{"compound": "a 2-atom Ni cluster on Si(111), with one CH3 on each top Si atom", "system": "lowest form found, unreacted with the surface", "method": "rev-vdW-DF2", "remark": "the same calculation in r2SCAN+rVV10 missed its lab check; may include a change of the surface itself; an atom lies within the surface; the program warned about an electronic state", "average energy per atom needed to remove all atoms of the cluster from the surface to vacuum as free atoms [eV]": 3.37}
{"compound": "Co_4 cluster on α-cristobalite SiO2(101) with 4.9 Si-CH3 groups per nm²", "system": "most favorable adsorption geometry found, cluster unreacted with the surface", "method": "HSE06+D3(BJ)//r²SCAN+rVV10", "remark": "the same calculation in r2SCAN+rVV10 missed its lab check; rests on an intact structure that is metastable against reacting with the surface", "average energy per atom needed to remove all atoms of the cluster from the surface to vacuum as free atoms [eV]": 1.29, "fragmentation energy into adsorbed clusters of 2 and 2 atoms [eV]": 1.06}
{"compound": "W cluster with 4 atoms on a free-standing MoS2 single layer containing V_S at one in 16 top S sites", "system": "most favorable adsorption geometry found, cluster unreacted with the surface", "method": "HSE06+D3(BJ)//r²SCAN+rVV10", "remark": "the same calculation in r2SCAN+rVV10 missed its lab check; rests on an intact structure that is metastable against reacting with the surface", "average energy per atom needed to remove all atoms of the cluster from the surface to vacuum as free atoms [eV]": 5.40}